Within r2SCAN+rVV10, C22H26O4 in P-1 is found to have an average net Bader charge per C atom of 0.17 e, an average net Bader charge per H atom of 0.04 e and an average net Bader charge per O atom of -1.21 e.
ZnSc2S4 in Pnma was studied in r²SCAN, where its average net Bader charge per Zn atom equals 0.95 e, its average net Bader charge per Sc atom equals 1.91 e and its average net Bader charge per S atom equals -1.19 e.
TaNiB in P21/m was studied in r²SCAN, where its average net Bader charge per Ta atom equals 1.49 e, its average net Bader charge per Ni atom equals -0.36 e and its average net Bader charge per B atom equals -1.12 e.
Within r2SCAN+rVV10, Ba3Sr3Sb4As2 in P-62m is found to have an average net Bader charge per Ba atom of 1.29 e, an average net Bader charge per Sr atom of 1.42 e, an average net Bader charge per Sb atom of -1.34 e and an average net Bader charge per As atom of -1.38 e.